Calculated properties

dissociation of [Fe(C$_{6}$H$_{6}$O$_{7}$)(H$_{2}$O)$_{4}$]⁺ into [Fe(C$_{6}$H$_{5}$O$_{7}$)(H$_{2}$O)$_{3}$], H$_{2}$O and H⁺ in water, ligand, in any protonation state: citrate by ωB97M-V/SMD//B3LYP-D4 with 12 explicit outer waters (remark: this method missed its lab check; the method's mean absolute error on like measurements is 1.6 log units) => acid ionization constant (pK_a) at 25 °C 2.6, standard reaction Gibbs energy at 25 °C 14.6 kJ mol⁻¹
the aqueous equilibrium C2H6NO2⁺ ⇌ C2H5NO2 + H⁺, ligand, in any protonation state: acetohydroxamate by LC-ωPBE-D3(BJ)/SMD//B3LYP-D4 with no outer waters and a literature proton hydration energy (remark: the same calculation in ωB97M-V/SMD missed its lab check; the method's mean absolute error on like measurements is 3.8 log units) => acid ionization constant (pK_a) at 25 °C -3.9
the aqueous equilibrium C10H17N2O8⁺ ⇌ C10H16N2O8 + H⁺, ligand, in any protonation state: ethylenediaminetetraacetate by ωB97M-V/C-PCM//B3LYP-D4 with no outer waters and a literature proton hydration energy (remark: the same calculation in ωB97M-V/SMD missed its lab check) => acid ionization constant (pK_a) at 25 °C -0.8
ionization equilibrium [La(OH)$_{2}$(H$_{2}$O)$_{5}$]⁺ ⇌ H⁺ + [La(OH)$_{3}$(H$_{2}$O)$_{4}$] in aqueous media by LC-ωPBE-D3(BJ)/SMD//B3LYP-D4 with no outer waters and a literature proton hydration energy (remark: the same calculation in ωB97M-V/SMD missed its lab check; the method's mean absolute error on like measurements is 4.1 log units) => acid ionization constant (pK_a) at 25 °C 17.4
dissociation of H$_{3}$P$_{2}$O$_{7}$⁻ into H⁺ and H$_{2}$P$_{2}$O$_{7}$²⁻ in water, ligand, in any protonation state: pyrophosphate by r2SCAN-D4/SMD//B3LYP-D4 with no outer waters and a literature proton hydration energy (remark: the same calculation in ωB97M-V/SMD missed its lab check; the method's mean absolute error on like measurements is 3.4 log units) => acid ionization constant (pK_a) at 25 °C 2.2
the aqueous equilibrium [MnCl(H2O)5]²⁺ ⇌ [MnCl(OH)(H2O)4]⁺ + H⁺ by ωB97M-V/SMD//B3LYP-D4 with 12 explicit outer waters (remark: this method missed its lab check; the method's mean absolute error on like measurements is 1.6 log units) => acid ionization constant (pK_a) at 25 °C 0.5, standard reaction Gibbs energy at 25 °C 2.9 kJ mol⁻¹
reaction [CeF(H2O)7]²⁺ ⇌ [CeF(OH)(H2O)5]⁺ + H2O + H⁺ in aqueous solution by ωB97M-V/C-PCM//B3LYP-D4 with no outer waters and a literature proton hydration energy (remark: the same calculation in ωB97M-V/SMD missed its lab check) => acid ionization constant (pK_a) at 25 °C 8.9
acid dissociation [Ta(C$_{2}$O$_{4}$)(OH)$_{3}$(H$_{2}$O)] ⇌ [Ta(C$_{2}$O$_{4}$)(OH)$_{4}$]⁻ + H⁺ in water, ligand, in any protonation state: oxalate by r2SCAN-D4/SMD//B3LYP-D4 with 12 explicit outer waters (remark: the same calculation in ωB97M-V/SMD missed its lab check; the method's mean absolute error on like measurements is 2.6 log units) => acid ionization constant (pK_a) at 25 °C -1.2
deprotonation of [Pt(NH$_{3}$)$_{2}$(H$_{2}$O)$_{2}$]²⁺ in water to give [Pt(NH$_{3}$)$_{2}$(OH)(H$_{2}$O)]⁺ and H⁺ by r2SCAN-D4/SMD//B3LYP-D4 with 12 explicit outer waters (remark: the same calculation in ωB97M-V/SMD missed its lab check; the method's mean absolute error on like measurements is 2.6 log units) => acid ionization constant (pK_a) at 25 °C 1.8
aqueous equilibrium [CoF5(H2O)]²⁻ ⇌ [CoF5(OH)]³⁻ + H⁺ by PBE0-D3(BJ)/SMD//B3LYP-D4 with 12 explicit outer waters (remark: the same calculation in ωB97M-V/SMD missed its lab check; the method's mean absolute error on like measurements is 2.2 log units; a species may have a lower form) => acid ionization constant (pK_a) at 25 °C 2.0
the aqueous equilibrium [Al(C2H3O2)(H2O)5]²⁺ ⇌ [Al(C2H3O2)(OH)(H2O)4]⁺ + H⁺, ligand, in any protonation state: acetate by ωB97M-V/SMD//B3LYP-D4 with no outer waters and a literature proton hydration energy (remark: this method missed its lab check; the method's mean absolute error on like measurements is 4.1 log units) => acid ionization constant (pK_a) at 25 °C -0.1, standard reaction Gibbs energy at 25 °C -0.5 kJ mol⁻¹
deprotonation of [Zn(C$_{2}$H$_{3}$N$_{3}$)(H$_{2}$O)$_{5}$]²⁺ in water to give [Zn(C$_{2}$H$_{2}$N$_{3}$)(H$_{2}$O)$_{5}$]⁺ and H⁺, ligand, in any protonation state: 1,2,4-triazole by r2SCAN-D4/SMD//B3LYP-D4 with 12 explicit outer waters (remark: the same calculation in ωB97M-V/SMD missed its lab check; the method's mean absolute error on like measurements is 2.6 log units) => acid ionization constant (pK_a) at 25 °C 6.1
dissociation of [Si(OH)$_{3}$(H$_{2}$O)$_{2}$]⁺ into [Si(OH)$_{4}$], H$_{2}$O and H⁺ in water by r2SCAN-D4/SMD//B3LYP-D4 with no outer waters and a literature proton hydration energy (remark: the same calculation in ωB97M-V/SMD missed its lab check; the method's mean absolute error on like measurements is 4.0 log units) => acid ionization constant (pK_a) at 25 °C -15.2
ionization equilibrium [Fe(C$_{3}$H$_{2}$O$_{4}$)(H$_{2}$O)$_{4}$]⁺ ⇌ H⁺ + [Fe(C$_{3}$H$_{2}$O$_{4}$)(OH)(H$_{2}$O)$_{3}$] in aqueous media, ligand, in any protonation state: malonate by ωB97M-V/SMD//B3LYP-D4 with 12 explicit outer waters (remark: this method missed its lab check; the method's mean absolute error on like measurements is 1.6 log units) => acid ionization constant (pK_a) at 25 °C 4.6, standard reaction Gibbs energy at 25 °C 26.3 kJ mol⁻¹
acid dissociation [Ni(C$_{6}$H$_{6}$O$_{7}$)(H$_{2}$O)$_{3}$] ⇌ [Ni(C$_{6}$H$_{5}$O$_{7}$)(H$_{2}$O)$_{3}$]⁻ + H⁺ in water, ligand, in any protonation state: citrate by LC-ωPBE-D3(BJ)/SMD//B3LYP-D4 with no outer waters and a literature proton hydration energy (remark: the same calculation in ωB97M-V/SMD missed its lab check; the method's mean absolute error on like measurements is 4.1 log units) => acid ionization constant (pK_a) at 25 °C 4.5
deprotonation of [Hf(C$_{2}$H$_{5}$NO$_{2}$)(OH)$_{4}$(H$_{2}$O)] in water to give [Hf(C$_{2}$H$_{4}$NO$_{2}$)(OH)$_{4}$]⁻, H$_{2}$O and H⁺, ligand, in any protonation state: glycinate by r2SCAN-D4/SMD//B3LYP-D4 with no outer waters and a literature proton hydration energy (remark: the same calculation in ωB97M-V/SMD missed its lab check; the method's mean absolute error on like measurements is 4.0 log units) => acid ionization constant (pK_a) at 25 °C 5.9
the aqueous equilibrium [Hf(HO2)(OH)3(H2O)2] ⇌ [Hf(O2)(OH)3(H2O)2]⁻ + H⁺, ligand, in any protonation state: peroxide by PBE0-D3(BJ)/SMD//B3LYP-D4 with 12 explicit outer waters (remark: the same calculation in ωB97M-V/SMD missed its lab check; the method's mean absolute error on like measurements is 2.2 log units) => acid ionization constant (pK_a) at 25 °C 4.8
the aqueous equilibrium [Cu(C2H7NO)(H2O)2]⁺ ⇌ [Cu(C2H7NO)(OH)] + H2O + H⁺, ligand, in any protonation state: ethanolamine by ωB97M-V/C-PCM//B3LYP-D4 with no outer waters and a literature proton hydration energy (remark: the same calculation in ωB97M-V/SMD missed its lab check) => acid ionization constant (pK_a) at 25 °C 6.5
the aqueous equilibrium [SnCl(H2O)3]⁺ ⇌ [SnCl(OH)(H2O)2] + H⁺ by r2SCAN-D4/SMD//B3LYP-D4 with 12 explicit outer waters (remark: the same calculation in ωB97M-V/SMD missed its lab check; the method's mean absolute error on like measurements is 2.6 log units) => acid ionization constant (pK_a) at 25 °C 1.4
aqueous dissociation ([Pb(C$_{2}$H$_{3}$N$_{3}$)(H$_{2}$O)$_{5}$]^2+ = [Pb(C$_{2}$H$_{2}$N$_{3}$)(H$_{2}$O)$_{4}$]^+ + H$_{2}$O + H^+), ligand, in any protonation state: 1,2,4-triazole by ωB97M-V/SMD//B3LYP-D4 with 12 explicit outer waters (remark: this method missed its lab check; the method's mean absolute error on like measurements is 1.6 log units) => acid ionization constant (pK_a) at 25 °C 9.1, standard reaction Gibbs energy at 25 °C 51.8 kJ mol⁻¹
acid dissociation [MoO$_{2}$(C$_{6}$H$_{7}$O$_{7}$)(OH)] ⇌ [MoO$_{2}$(C$_{6}$H$_{6}$O$_{7}$)(OH)]⁻ + H⁺ in water, ligand, in any protonation state: citrate by r2SCAN-D4/SMD//B3LYP-D4 with 12 explicit outer waters (remark: the same calculation in ωB97M-V/SMD missed its lab check; the method's mean absolute error on like measurements is 2.6 log units) => acid ionization constant (pK_a) at 25 °C 0.6
the aqueous equilibrium [VO(C2H5NO2)(OH)2(H2O)2]⁺ ⇌ [VO2(C2H4NO2)(H2O)] + 2 H2O + H⁺, ligand, in any protonation state: glycinate by ωB97M-V/SMD//B3LYP-D4 with 12 explicit outer waters (remark: this method missed its lab check; the method's mean absolute error on like measurements is 1.6 log units) => acid ionization constant (pK_a) at 25 °C 0.0, standard reaction Gibbs energy at 25 °C -0.2 kJ mol⁻¹
H⁺ release from [Co(C$_{3}$H$_{4}$N$_{2}$)(H$_{2}$O)$_{5}$]³⁺ to form [Co(C$_{3}$H$_{3}$N$_{2}$)(H$_{2}$O)$_{5}$]²⁺ in aqueous solution, ligand, in any protonation state: imidazole by PBE0-D3(BJ)/SMD//B3LYP-D4 with 12 explicit outer waters (remark: the same calculation in ωB97M-V/SMD missed its lab check; the method's mean absolute error on like measurements is 2.2 log units; a ligand is largely a radical, so the oxidation state is only formal; a species may have a lower form) => acid ionization constant (pK_a) at 25 °C -5.1
loss of H⁺ from [Pt(OH)$_{5}$(H$_{2}$O)]⁻ to give [Pt(OH)$_{6}$]²⁻ in aqueous solution by r2SCAN-D4/SMD//B3LYP-D4 with 12 explicit outer waters (remark: the same calculation in ωB97M-V/SMD missed its lab check; the method's mean absolute error on like measurements is 2.6 log units) => acid ionization constant (pK_a) at 25 °C 5.7